Calculated properties

Formula	Symmetry	System	Functional	Remark	Result
a-InGaZnO4 model prepared by cooling at 270 K/ps	-	O atom (neighbours Zn at 1.92 Å (which has 4 O), Ga at 1.99 Å (5 O), In at 2.05 Å (4 O), Zn at 2.14 Å (5 O); 1.76 Å from the defect) at an O vacancy (charge +2; the missing O was bonded to 2 In and 2 Zn; nearest metals Zn at 1.6 Å, Zn at 1.9 Å, In at 2.5 Å, In at 2.6 Å and Ga at 3.0 Å), 1 eV broadening, energy scale calibrated to ZnO's measured peak	r2SCAN with a full core hole	such values missed their lab check; a learned potential made the glass; includes a lasting rearrangement of the glass	rising-edge energy at 0.25 Mb in the O K-edge absorption spectrum 531.78 eV; O K-edge XAS centroid (528–548 eV) 538.87 eV; energy of the 1st of 3 peaks in the oxygen K-edge X-ray absorption spectrum 533.7 eV; hν at the 2nd of 3 O K-edge absorption maxima 540.2 eV; E_peak (O K-edge absorption, peak 3 of 3) 542.4 eV
wurtzite AlN with Li on 8.33% of the cation sites and P on 8.33% of the cation sites	-	stress-free, one quasi-random Al40Li4P4N48 cell	r2SCAN	not checked against measurements	lattice parameter a 3.104 angstrom; lattice parameter c 4.963 angstrom
Cu2O(100) with 5.6 bridging OH per nm² (a model of copper's native oxide)	-	inhibitor layer of butylphosphonic acid (bound by BuPO3H2 + OH* → PC4H10O3* + H2O), 1.43 nm² cell	r2SCAN+rVV10	this method missed its lab check on layers' densities and losses	saturation packing density, limited by available sites or by a loss of over 1.0 eV in energy gain relative to the first molecule 5.6 molecules per nm²
a-InGaZnO (In:Ga:Zn = 1:2:1)	-	Ga atom (bonded to 5 O; 2.75 Å from the defect) at interstitial H (charge -1; as H on metal; nearest metals Ga at 1.6 Å, Zn at 2.1 Å, Ga at 2.7 Å, Ga at 3.1 Å and Ga at 3.2 Å)	r2SCAN	not checked against measurements; a learned potential made the glass; usually not the lowest form at this charge; includes a lasting rearrangement of the glass; without the cell's charged background, about 0.2 eV higher per unit of positive charge; with the core hole its sign may differ	Ga 1s binding energy shift in the initial-state approximation, relative to the Ga mean in the pristine film 0.11 eV; Ga 1s binding energy shift without final-state effects, relative to the same atom in the absence of the defect 0.31 eV
amorphous MoO3 slab with a surface OH density of 4.1 per nm², modeling the native oxide on molybdenum	-	reaction aniline → C6H7N(H)* (in which the surface's O-H bond parts, with what it took from the surface in brackets), 1.46 nm² cell, gas at 10 Pa	transition-state theory on r2SCAN+rVV10	this method missed its lab check on sticking probabilities; an electron probably moves on adsorption; no saddle was found; one patch of a glass that a learned potential made; the adsorbed molecule is an ion; the product can fall back, so it assumes a further step that takes 1 s	log10 of the net turnover frequency in s⁻¹ at 150 °C, neglecting competing reactions -1.0; log10 of the net turnover frequency in s⁻¹ at 250 °C, neglecting competing reactions -3.5; log10 of the net turnover frequency in s⁻¹ at 350 °C, neglecting competing reactions -5.2; log10 of the net turnover frequency in s⁻¹ at 450 °C, neglecting competing reactions -6.4
non-crystalline In-Zn oxide of metal composition In:Zn = 1:1	-	Zn atom (bonded to 4 O at 1.88 to 2.02 Å), defect-free, quenched sample 3	r2SCAN	such values missed their lab check; a learned potential made the glass; the sign means little, as η is near 1	electric quadrupole interaction constant C_Q(⁶⁷Zn) 15.9 MHz; EFG tensor asymmetry 0.99
a regular O atom near the interface of amorphous HfO2 on amorphous In3GaZn2O8	-	4.0 Å into the amorphous In3GaZn2O8 from interface 1, total charge +1, reaction: O-H → H on another O, sought towards the channel's middle	r2SCAN	one path at one site in one model; the products have a lower arrangement; not checked against measurements	reverse activation energy 0.44 eV; energy difference between final and initial states, E_f − E_i -0.22 eV
Ni2CaGe2	#139	(110) top surface, current along [1-10], single crystal with fully diffuse surfaces	r2SCAN + a Boltzmann size-effect model	not checked against measurements; its bulk resistivity comes from a calculation that missed its lab check	line resistivity at 295 K (5 nm CD, aspect ratio 1) 34.9 micro-ohm cm; line resistivity at 295 K (10 nm CD, aspect ratio 1) 27.2 micro-ohm cm; line resistivity at 295 K (20 nm CD, aspect ratio 1) 23.3 micro-ohm cm
a free-standing (011) film of 8 cation layers cut from monoclinic (P21/c) HfO2	-	with 3 × (O replaced by 2 F) on each face per 37 Å² cell	r2SCAN+rVV10	not checked against measurements	effective coordination number in cation layer 1 from the surface, averaged over both faces 6.0; effective coordination number in cation layer 2 from the surface, averaged over both faces 6.9; effective coordination number in cation layer 3 from the surface, averaged over both faces 6.7; effective coordination number in cation layer 4 from the surface, averaged over both faces 6.8
gas-phase dissociation GaH2(NHtBu)⁻ → GaH2⁻ + NHtBu	-	-	ωB97M-V//ωB97X-D3(BJ)	not checked against measurements; the ion is at best metastable	reaction energy for dissociation at 0 K 2.43 eV
a free-standing (112) film of 8 cation layers cut from tetragonal (P42/nmc) Hf0.5Zr0.5O2	-	indexed on a 3.6 × 3.6 × 5.2 Å cell, Hf and Zr in alternate planes, with 1 × (3 O replaced by 2 N) on each face per 37 Å² cell	r2SCAN+rVV10	not checked against measurements; it may have no barrier to the lower form; only metastable	surface energy per unit area (mean of both faces, relative to the crystal and free NH3 and H2O at 0 K) 3.92 J/m2; ΔE vs. bulk m-phase (P21/c) and free NH3 and H2O at 0 K 1215.7 meV per cation; E_rel with respect to the lowest minimum located for this film 44 meV per cation; size of the vacuum-level shift from one face to the other 0.08 eV
a-InGaZnO (In:Ga:Zn = 1:1:4)	-	O atom (bonded to 1 In and 3 Zn at 1.89 to 2.48 Å), defect-free, quenched sample 4	r2SCAN	such values missed their lab check; a learned potential made the glass	C_Q(¹⁷O) 3.77 MHz; EFG tensor asymmetry 0.56
gas-phase reaction H2O + Si(OH)3(Si(OH)3) → SiH(OH)3 + Si(OH)4	-	second reactant: a molecular model of an oxygen vacancy, which is an Si-Si bond; surface modeled: silica	ωB97X-D3(BJ)	-	reacting H-O bond length in reactant 1 0.96 angstrom; MBO of the reacting H–O bond in reactant 1 1.00; length of the reacting Si–Si bond in the second reactant 2.32 angstrom; Mayer bond order for the Si-Si bond of the second reactant that undergoes reaction 0.88; q_Hirshfeld(Si) at the reaction site in reactant 2 0.42 e
CH3NC(CH3)NCH2 adsorbed on Al-terminated θ-CuAl2(001)	-	-	rev-vdW-DF2	-	shortest interfacial C–Al bond, adsorbate C to surface Al 2.04 angstrom; shortest interfacial N–Al bond, adsorbate N to surface Al 1.98 angstrom; longest intra-adsorbate C-N bond length 1.51 angstrom; d(C–C) in the adsorbate 1.50 angstrom
gas-phase DEA reaction RuF3(NH2) + e⁻ → RuF2(NH2)⁻ + F	-	-	r2SCAN-D4//ωB97X-D3(BJ)	not checked against measurements; a ground state's spin is unsure	thermochemical threshold E_th(0 K) 2.12 eV
the aqueous cleavage of the Si-F bond of Si(OH)3-F by NH3	-	3 further explicit waters, etchant at 1 mol/L, associative path	ωB97M-V/SMD//B3LYP-D4	this method missed its lab check; the change with temperature is unreliable	overall free-energy barrier ΔG‡ (80 °C, largest climb from the reactants or any earlier minimum) 83.0 kJ mol⁻¹; log10 of the pseudo-first-order Eyring rate constant per bond in s⁻¹ at 80 °C and 1 mol/L etchant 0.6